Computed values

the reaction Ni(CH3N(CH3)CHCH(CH3)O)* → Ni* + CH3N(CH3)CHCH(CH3)O* on Si-terminated NiSi2(111) was studied in rev-vdW-DF2 (remark: this method missed its lab check), where its activation energy (E$_{a}$) relative to the adsorbed reactant state equals 0.65 eV.
the reaction Al(Me-amd)(C2H5)* → Al(Me-amd)* + C2H5* on Al-terminated RuAl(100) (Me-amd: N,N'-dimethylacetamidinate) was studied in rev-vdW-DF2 (remark: this method missed its lab check), where its activation energy (E$_{a}$) relative to the adsorbed reactant state equals 1.12 eV.
Within RPBE//rev-vdW-DF2, the dissociation of adsorbed MoCl$_{2}$ into adsorbed MoCl and Cl on Mo/N-terminated β-Mo$_{2}$N(001) is found to have an activation energy (E$_{a}$) relative to the adsorbed reactant state of 0.73 eV.
the reaction BH2Cl* → BHCl* + H* on Mo(111) was studied in r²SCAN+rVV10//rev-vdW-DF2 (remark: the same calculation in rev-vdW-DF2 missed its lab check; the barrier may be far too high, as the path may not begin at the reactant's lowest pose; a reactant or product has no intact minimum; further bonds break past the saddle), where its activation energy (E$_{a}$) relative to the adsorbed reactant state equals 0.38 eV and its transition-state energy relative to the gas-phase reactant equals -2.42 eV.
CH$_{2}$OH* → CHOH* + H* on Rh(211) was studied in rev-vdW-DF2 (remark: this method missed its lab check), where its activation energy (E$_{a}$) relative to the adsorbed reactant state equals 0.26 eV.
Within rev-vdW-DF2, the reaction SiICH3* → CH3* + SiI* on Si-terminated tetragonal MoSi2(112) (remark: this method missed its lab check; the surface itself rearranges) is found to have an activation energy (E$_{a}$) relative to the adsorbed reactant state of 1.18 eV.
Within r²SCAN+rVV10//rev-vdW-DF2, CH$_{3}$CNHCH$_{2}$* → CH$_{3}$CNHCH* + H* on Ru(0001) (remark: the same calculation in rev-vdW-DF2 missed its lab check) is found to have an activation energy (E$_{a}$) relative to the adsorbed reactant state of 0.46 eV.
Within optB88-vdW//rev-vdW-DF2, the reaction CHCHCHC* → CHCHC* + CH* on Pt(111) (remark: the same calculation in rev-vdW-DF2 missed its lab check) is found to have an activation energy (E$_{a}$) relative to the adsorbed reactant state of 1.35 eV.
Within rev-vdW-DF2, the reaction Al(CH3CH(CH2)CH3)3I* → Al(CH3CH(CH2)CH3)2I* + CH3CH(CH2)CH3* on Al-terminated γ-TiAl(110) (remark: this method missed its lab check) is found to have an activation energy (E$_{a}$) relative to the adsorbed reactant state of 0.46 eV.
Within rev-vdW-DF2, the decomposition of chemisorbed or physisorbed Ti(NH$_{3}$)Cl$_{3}$ to surface-bound Ti(NH$_{2}$)Cl$_{3}$ and H on N/Ti-terminated TiN(100) (remark: this method missed its lab check) is found to have an activation energy (E$_{a}$) relative to the adsorbed reactant state of 0.48 eV.
CNH* → CN* + H* on Cu(111) was studied in optB88-vdW//rev-vdW-DF2 (remark: the same calculation in rev-vdW-DF2 missed its lab check), where its activation energy (E$_{a}$) relative to the adsorbed reactant state equals 0.99 eV.
the reaction W((CH3)3CN)2(N(CH3)2)2* → W((CH3)3CN)2(CH3NCH2)(N(CH3)2)* + H* on W(110) was studied in optB88-vdW//rev-vdW-DF2 (remark: the same calculation in rev-vdW-DF2 missed its lab check), where its activation energy (E$_{a}$) relative to the adsorbed reactant state equals 0.70 eV and its transition-state energy relative to the gas-phase reactant equals -3.91 eV.
the decomposition COOH* → CO$_{2}$* + H* over Ni-terminated δ-Ni$_{2}$Si(100), indexed with b < a < c was studied in rev-vdW-DF2 (remark: this method missed its lab check), where its activation energy (E$_{a}$) relative to the adsorbed reactant state equals 1.18 eV.
CH$_{2}$OH* → CHOH* + H* on Co(0001) was studied in optB88-vdW//rev-vdW-DF2 (remark: the same calculation in rev-vdW-DF2 missed its lab check), where its activation energy (E$_{a}$) relative to the adsorbed reactant state equals 0.50 eV.
Within rev-vdW-DF2, SiCl$_{2}$F* → SiClF* + Cl* on the Si-terminated C54-TiSi$_{2}$(111) surface (remark: this method missed its lab check; the saddle has no imaginary mode on a rigid slab) is found to have an activation energy (E$_{a}$) relative to the adsorbed reactant state of 0.23 eV.
the reaction SiHN(CH3)2* → SiN(CH3)2* + H* on Si-terminated ZrSi2(021) (axes c < a < b) was studied in RPBE//rev-vdW-DF2, where its activation energy (E$_{a}$) relative to the adsorbed reactant state equals 0.24 eV.
Within r²SCAN+rVV10//rev-vdW-DF2, the elementary step *CHNH$_{2}$ → *CHNH + *H over Sc/Si-terminated ScSi(010) (lattice parameters ordered c < a < b) (remark: the same calculation in rev-vdW-DF2 missed its lab check) is found to have an activation energy (E$_{a}$) relative to the adsorbed reactant state of 0.89 eV.
Within RPBE//rev-vdW-DF2, CH$_{3}$CH(CH$_{3}$)NCHCHNC(CH$_{2}$)CH$_{3}$* → CH$_{3}$CH(CH$_{3}$)NCHCHN* + CH$_{3}$CCH$_{2}$* on Ni/Si-terminated NiSi(111) is found to have an activation energy (E$_{a}$) relative to the adsorbed reactant state of 1.33 eV and a transition-state energy relative to the gas-phase reactant of -0.79 eV.
the reaction SiCl2N(C(CH3)(NCH(CH3)2))(CH(CH3)2)* → SiClN(C(CH3)(NCH(CH3)2))(CH(CH3)2)* + Cl* on Co/Si-terminated CoSi(100) was studied in r²SCAN+rVV10//rev-vdW-DF2 (remark: the same calculation in rev-vdW-DF2 missed its lab check; the slab's lower magnetic state isn't used), where its activation energy (E$_{a}$) relative to the adsorbed reactant state equals 0.51 eV.
the dissociation of SiCl$_{3}$N(C(CH$_{3}$)(NCH$_{3}$))(CH$_{3}$)* into Me-amd* and SiCl$_{3}$* on the Si-terminated (011) surface of MnP-type RhSi (axes b < a < c) (Me-amd: N,N'-dimethylacetamidinate) was studied in optB88-vdW//rev-vdW-DF2 (remark: the same calculation in rev-vdW-DF2 missed its lab check; a lower, chelated state may have been missed; a lower path, on which other bonds change too, may exist; only an estimate, as no saddle converged), where its activation energy (E$_{a}$) relative to the adsorbed reactant state equals 1.44 eV.
scission of surface-bound AlH(CH$_{3}$)I into surface-bound AlHI and CH$_{3}$ on the Al termination of θ-CuAl$_{2}$(001) was studied in optB88-vdW//rev-vdW-DF2 (remark: the same calculation in rev-vdW-DF2 missed its lab check), where its activation energy (E$_{a}$) relative to the adsorbed reactant state equals 0.61 eV and its transition-state energy relative to the gas-phase reactant equals -1.30 eV.
the reaction CH2NH2* → CH2NH* + H* on Al-terminated Al3Ti(110) was studied in optB88-vdW//rev-vdW-DF2 (remark: the same calculation in rev-vdW-DF2 missed its lab check), where its activation energy (E$_{a}$) relative to the adsorbed reactant state equals 1.04 eV.
Within rev-vdW-DF2, the decomposition of the NH adsorbate to H and N adatoms on aluminum-terminated Al$_{3}$Ta(110) (remark: this method missed its lab check) is found to have an activation energy (E$_{a}$) relative to the adsorbed reactant state of 1.68 eV.
Within r²SCAN+rVV10//rev-vdW-DF2, the decomposition of adsorbed cyclo[CH(SiI$_{2}$)CHCHCHCH] to adsorbed cyclo[CH(SiI)CHCHCHCH] and adsorbed I on Si-terminated IrSi(011) (cell axes b < a < c) (remark: the same calculation in rev-vdW-DF2 missed its lab check) is found to have an activation energy (E$_{a}$) relative to the adsorbed reactant state of 0.18 eV.